DFT results

compound, space group, system, method, remark, result
(11-20) Ta2V3Mn surface, "R-3m, no. 166", spin-restricted, PBEsol, -, surface formation energy 3.39 J m-2
BiGaTeO6, "P-31c, no. 163", -, r2SCAN, -, mass per unit volume 7.21 g/cc; energy above the lowest-energy combination of other phases -19 meV atom⁻¹; cohesive energy 4.20 eV per atom
Ti4N5, "I4/m, no. 87", He interstitial, r2SCAN, -, binding energy E_b of one inserted He atom -1.20 eV; lattice volume expansion due to a single helium interstitial 2.1 Å³; net cell magnetic moment change ΔM for one added He atom 0.00 μB
Rb7O3, "P2/m, no. 10", spin-restricted, r²SCAN+rVV10, -, average volume per atom 42.1 A^3/atom
Ca3Pd4Bi8, "Pbam, no. 55", Zn interstitial, r²SCAN+rVV10, with one Pd atom pushed out of its site, voltage for inserting one zinc atom -0.39 V; lattice volume expansion due to a single zinc interstitial 24.7 Å³
Ga2GeTe, I-42d, (110) surface, band alignment in G0W0 (on r²SCAN's bands), -, ionization energy (G0W0) 5.38 eV; depth of the G0W0 quasiparticle conduction band edge below the vacuum level 4.21 eV; G0W0 hole injection barrier from CdTe at the lowest-energy surface -0.92 eV; G0W0 limiting barrier height from CdTe -0.92 eV; electron injection barrier from CdTe at the most stable face (G0W0) 0.27 eV
Lu2CdSe4, Fd-3m, -, r²SCAN+rVV10, -, calculated direct gap E_g^dir 1.05 eV
LiNiBi2, "P-3m1, no. 164", -, r2SCAN, -, mass per unit volume 9.21 g/cc; energy above the lowest-energy combination of other phases 28 meV atom⁻¹; cohesive energy 2.90 eV per atom; electronic density of states at the Fermi level N(E_F) 0.30 per eV per atom
Sm2PdO4, "Cmce, no. 64", -, r2SCAN, -, mass per unit volume 8.01 g/cc; energy above the lowest-energy combination of other phases 17 meV atom⁻¹
Sr16V12O39, "P1, no. 1", -, r²SCAN+U, -, shear modulus 89 GPa; Young's modulus E 222 GPa
ZnBeGe2N4, "I-4, no. 82", start: r²SCAN, GW (G0W0@r²SCAN), -, calculated band gap E_g 4.13 eV
CdIn2F4, "I4/mmm, no. 139", -, HSE06, -, calculated band gap E_g 3.22 eV
Sc3S, "Cmcm, no. 63", -, r2SCAN, -, surface energy γ of the lowest-energy face in its most stable termination 0.89 J m-2
La5V3O7S6, "Pmmn, no. 59", -, r2SCAN, -, shear modulus 60 GPa; Young's modulus E 153 GPa
Y3GaO, Cmcm, (010) surface, r²SCAN+rVV10, -, surface formation energy 1.22 J m-2
SrB4Se7, "Pmn21, no. 31", -, HSE06, -, calculated direct gap E_g^dir 3.17 eV; calculated SOC-corrected band gap 3.05 eV
CaCe2PN5, I4/mcm, -, r2SCAN, -, magnetization M 0.00 μB/atom
Mg2Ga2Te2S3, P-3m1, -, "the RPA on parting layers (on PBEsol's orbitals, with r²SCAN+rVV10's spacing and relaxation)", -, ACFDT-RPA exfoliation energy E_exf 12.4 meV/Å^2
Na2Te4O9, P-1, (010) surface, band alignment in G0W0 (on r²SCAN's bands), -, ionization energy (G0W0) 7.34 eV; G0W0 electron affinity of the most stable surface 2.53 eV
antiperovskite Nd3AlC, -, -, r2SCAN, -, mass per unit volume 5.90 g/cc; energy above the lowest-energy combination of other phases 9 meV atom⁻¹; electronic density of states at the Fermi level N(E_F) 0.35 per eV per atom
RuGe2, C2/m, -, PBEsol, -, shear modulus 100 GPa; Young's modulus E 248 GPa
CaHf(BO3)2, "R-3, no. 148", -, PBE0, -, magnetization M 0.00 μB/atom
Cd2Si2As3P, "C2, no. 5", -, G0W0 with spin-orbit coupling, -, calculated band gap E_g 1.86 eV
alpha-zinc diphosphide, -, -, "the study of doping limits (r²SCAN+rVV10, against HSE06's band edges)", -, n-type doping limit below the conduction band minimum -0.37 eV; p-type Fermi-level pinning energy above the valence-band maximum -0.32 eV; larger of the doping-limit offsets E_C − E_lim(n) and E_lim(p) − E_V -0.32 eV